Computed values

Q: What does r2SCAN give for SrEuZrTiO6 (F-43m)?
A: The mean Bader charge (Sr) is 1.63 e, the mean Bader charge (Eu) is 1.68 e, the mean Bader charge (Zr) is 2.61 e, the mean Bader charge (Ti) is 2.34 e and the mean Bader charge (O) is -1.38 e.

Q: What does r²SCAN+rVV10 give for C10H4Fe2O7S (P-1)?
A: The mean Bader charge (Fe) is 0.85 e, the mean Bader charge (H) is 0.06 e, the mean Bader charge (C) is 0.66 e, the mean Bader charge (O) is -1.19 e and the mean Bader charge (S) is -0.26 e.

Q: What does r2SCAN give for SrPd(PO4)2 (C2/c)?
A: The mean Bader charge (Sr) is 1.73 e, the mean Bader charge (Pd) is 1.68 e, the mean Bader charge (P) is 3.86 e and the mean Bader charge (O) is -1.39 e.

Q: What does r²SCAN+rVV10 give for AuAsTe (Pca2_1)?
A: The mean Bader charge (Au) is -0.25 e, the mean Bader charge (As) is 0.13 e and the mean Bader charge (Te) is 0.12 e.

Task: estimate the r2SCAN result for Ca3YIn12 (P4/mmm).
Answer: mean Bader charge (Ca) 1.29 e, mean Bader charge (Y) 1.47 e and mean Bader charge (In) -0.44 e

Task: estimate the r²SCAN+rVV10 result for NaSnN (P6_3mc).
Answer: mean Bader charge (Na) 0.82 e, mean Bader charge (Sn) 0.84 e and mean Bader charge (N) -1.66 e

Q: What does r2SCAN give for HfTaP (Pnma)?
A: The mean Bader charge (Hf) is 1.37 e, the mean Bader charge (Ta) is 0.43 e and the mean Bader charge (P) is -1.79 e.

Q: What does r2SCAN give for Ag14ZnAl (Amm2)?
A: The mean Bader charge (Ag) is -0.08 e, the mean Bader charge (Zn) is 0.22 e and the mean Bader charge (Al) is 0.95 e.

Q: What does r2SCAN give for Na2MnN2 (Ibam)?
A: The mean Bader charge (Na) is 0.84 e, the mean Bader charge (Mn) is 1.34 e and the mean Bader charge (N) is -1.51 e.

Task: estimate the r2SCAN result for Sc3Cu2Zn3 (P-62m).
Answer: mean Bader charge (Sc) 1.53 e, mean Bader charge (Cu) -1.26 e and mean Bader charge (Zn) -0.69 e

Task: estimate the r²SCAN+rVV10 result for InCr2Te4 (Fd-3m).
Answer: mean Bader charge (In) 0.74 e, mean Bader charge (Cr) 1.00 e and mean Bader charge (Te) -0.69 e

Q: What does r²SCAN+rVV10 give for EuSnI4 (P2/m)?
A: The mean Bader charge (Eu) is 1.46 e, the mean Bader charge (Sn) is 0.97 e and the mean Bader charge (I) is -0.61 e.